O-vacancy defect near the interface of an amorphous Al2O3 film on amorphous SiO2, 0.5 Å into the amorphous Al2O3 from interface 2 by r²SCAN (remark: one site in one model; a metastable level in HSE06; includes a wider rearrangement of the stack; the same calculation in HSE06 missed its lab check) → transition level above valence band of amorphous Al2O3 (+1/0) 2.12 eV